Calculated properties

Compound & Space group & System & Method & Remark & Formation energy [eV per atom] \\
\hline
Cu2ZnGeS2Se2 & Fmm2 & - & DFT (LDA) & doubtful: it includes the strain energy of another functional's geometry & -0.4 \\
Ti3Ag3Au & Cmcm & Cmcm order with 44% unlike pairs & DFT-PBEsol & - & -0.2 \\
Pt9AuSn2 & P4/mmm & - & BLYP & doubtful: it includes the strain energy of another functional's geometry & 0.0 \\
MnSnNi6 & P4/mmm & - & DFT-r2SCAN & - & -0.2 \\
ordered SnSe1.5Te0.5 & P-6m2 & - & DFT-HSE06 & doubtful: it includes the strain energy of another functional's geometry & 0.0 \\
PuTl3 & Pm-3m & - & PET-OMat-S (machine-learned potential) & - & -0.1 \\
NaCuZrTe3 & Cmcm & - & DFT-r2SCAN & - & -0.9 \\
Pd3Nb2S8 & P-3m1 & - & DFT (LDA) & doubtful: it includes the strain energy of another functional's geometry & -0.7 \\
KAl2TaO6 & R-3 & - & RPA@r²SCAN & - & -2.9 \\
LuScO3 & R3m & - & LAK & - & -3.8 \\
AuSnBi & R-3m & - & r²SCAN+rVV10 & - & 0.1 \\
HfSSe & Pm & - & r²SCAN+rVV10 & - & -1.7 \\
ordered TiSi0.5Ge0.5 & C2/m & - & PET-OMat-S (machine-learned potential) & - & -0.5 \\
PdAuSn6 & R-3 & - & DFT-HSE06 & - & -0.1 \\
Sb10Te3 & R-3m & - & PET-MAD-S 1.6 (machine-learned potential) & doubtful: it includes the strain energy of another functional's geometry & 0.0 \\
RuIrNi3Al5 & P4mm & - & DFT (LDA) & doubtful: it includes the strain energy of another functional's geometry & -0.7 \\
Ba2InP2 & Cmc21 & - & optB88-vdW & doubtful: it includes the strain energy of another functional's geometry & -0.9 \\
MnNi3 & I4/mmm & - & MACE-MPA-0 (machine-learned potential) & - & -0.1 \\
MoPtSi & Cmmm & - & SevenNet-l3i5 (machine-learned potential) & doubtful: it relaxed to a cell whose proportions differ from the given one's by over 8% & -0.3 \\
Pb2Hg3SeTe4 & Immm & - & DFT-PBEsol & - & -0.2 \\
KLaHf2O6 & Amm2 & - & BLYP & doubtful: it includes the strain energy of another functional's geometry & -3.4 \\
InAl2P2Sb & Cm & - & PET-OMAD-S (machine-learned potential) & - & -0.3 \\
CrGaBr2F & P4/mmm & spins ferromagnetic & DFT-HSE06 & doubtful: it includes the strain energy of another functional's geometry & -1.4 \\
Ti4ZrSiN2 & P-6m2 & - & WC & doubtful: it includes the strain energy of another functional's geometry & -1.2 \\
ordered CdGeSb1.5P0.5 & C2 & - & DFT-PBEsol & - & 0.0 \\
MgNa2SiSe4 & I-42m & - & mBEEF & - & -1.0 \\
In2Al6N4Sb3As & Cm & - & DFT-PBEsol & - & -0.4 \\
SrNiCuSi & R3m & - & DFT-HSE06 & doubtful: it includes the strain energy of another functional's geometry & -0.4 \\
V2MoIr9 & P4/mmm & - & DFT-PBEsol & - & -0.4 \\
Ca2ScBiO6 & R-3 & - & DFT-HSE06 & - & -2.5 \\
Cu2ZnBr2I2 & P1 & - & DFT (LDA) & doubtful: it includes the strain energy of another functional's geometry & -0.7 \\
Sn4BiAs2 & P1 & - & rev-vdW-DF2 & doubtful: it includes the strain energy of another functional's geometry & 0.0 \\